Computed values

[PBEsol] Mg at the Σ3 (112)[1-10] symmetric tilt grain boundary in bcc Mo, one solute atom per 0.73 nm² (remark: only its sign in r2SCAN was checked against measurements): Rice-Wang change in the work of separation per solute atom (negative if embrittling) (solute at its most stable site on either fracture surface) = -1.69 eV
[r2SCAN] W at the Σ11 (113)[1-10] symmetric tilt grain boundary in fcc Cu, one solute atom per 0.85 nm² (remark: only its sign was checked against measurements): Rice-Wang change in the work of separation per solute atom (negative if embrittling) (solute left where the cleavage finds it) = 1.33 eV, change in the work of separation per area (solute left where the cleavage finds it) = 0.25 J/m²
[PBEsol] copper at the coincidence-lattice interface of iridium (111) with the nitrogen-terminated (111) face of TiN, A = 1.02 nm² per solute, coincidence lattice of 16:13 surface meshes, azimuthal rotation 13.9°, TiN strained by 0.8% and 0.8% (remark: the same calculation in r2SCAN missed its lab check; an idealized interface, with no sites tried inside the TiN): Rice-Wang change in the work of separation per solute atom (negative if embrittling) (solute on the Ir fracture surface) = -1.01 eV
[PBEsol] interstitial N at the metastable form of the Σ5 (310)[001] symmetric tilt grain boundary in θ-CuAl2, areal solute density 1/0.91 nm⁻² (remark: not checked against measurements; a lower structure may exist): Rice-Wang change in the work of separation per solute atom (negative if embrittling) (solute left where the cleavage finds it) = 0.72 eV
[r2SCAN] Si_Al at the Σ5 (210)[001] STGB of CsCl-type RuAl, areal solute density 1/1.19 nm⁻² (remark: not checked against measurements; the host has moments that may be an artifact): Rice-Wang change in the work of separation per solute atom (negative if embrittling) (solute left where the cleavage finds it) = 0.60 eV, change in the work of separation per area (solute left where the cleavage finds it) = 0.08 J/m², free-surface segregation energy from a substitutional site in bulk RuAl (negative if bound) (solute left where the cleavage finds it) = 0.21 eV
[PBEsol] B at the (21-31) twin boundary in hcp Ru, one solute atom per 0.93 nm² (remark: only its sign in r2SCAN was checked against measurements): Rice-Wang change in the work of separation per solute atom (negative if embrittling) (solute left where the cleavage finds it) = 0.58 eV
[PBEsol] Cl segregated at the Σ7 (321)[-111] symmetric tilt grain boundary in fcc Rh, areal solute density 1/0.81 nm⁻² (remark: only its sign in r2SCAN was checked against measurements): Rice-Wang change in the work of separation per solute atom (negative if embrittling) (solute at its most stable site on either fracture surface) = -3.49 eV
[r2SCAN] hydrogen segregated at the Mo(110)∥TiN(001) coincidence interface, A = 0.84 nm² per solute, coincidence lattice of 12:10 surface meshes, azimuthal rotation 26.2°, TiN strained by -1.9% and -4.1% (remark: this method missed its lab check; an idealized interface, with no sites tried inside the TiN; the fracture surfaces are metastable): Rice-Wang change in the work of separation per solute atom (negative if embrittling) (solute on the Mo fracture surface) = -0.67 eV, change in the work of separation per area (solute on the Mo fracture surface) = -0.13 J/m²
[PBEsol] interstitial H at the Σ3 (111)[1-10] symmetric tilt grain boundary in CsCl-type RhAl, one solute atom per 0.61 nm² (remark: not checked against measurements; the fracture surfaces are metastable): Rice-Wang change in the work of separation per solute atom (negative if embrittling) (solute at its most stable site on either fracture surface) = -1.07 eV
[r2SCAN] interstitial N at the (011) twin boundary in C54 TiSi2, one solute atom per 1.13 nm², with a the shortest axis and c the longest (remark: not checked against measurements; the fracture surfaces are metastable): Rice-Wang change in the work of separation per solute atom (negative if embrittling) (solute at its most stable site on either fracture surface) = -2.37 eV, change in the work of separation per area (solute at its most stable site on either fracture surface) = -0.34 J/m², free-surface segregation energy from an interstitial site in bulk TiSi2 (negative if bound) (solute at its most stable site on either fracture surface) = -2.68 eV
[PBEsol] atom of phosphorus replacing nickel at the coincidence interface joining the (110) face of NiAl to the (0001) face of ruthenium, solute coverage 1 atom per 0.93 nm², 8:15 coincidence cell, 30° rotation, Ru strained -0.2% and -2.2% (remark: the same calculation in r2SCAN missed its lab check; an idealized interface, with no sites tried inside the Ru; the conductor would break within itself first): Rice-Wang change in the work of separation per solute atom (negative if embrittling) (solute on the NiAl fracture surface) = 0.38 eV
[RPBE] substitutional Cu on W sites at the (112)[1-10] symmetric tilt grain boundary of C11b-WSi2, areal solute density 1/0.82 nm⁻² (remark: not checked against measurements): Rice-Wang change in the work of separation per solute atom (negative if embrittling) (solute left where the cleavage finds it) = -1.92 eV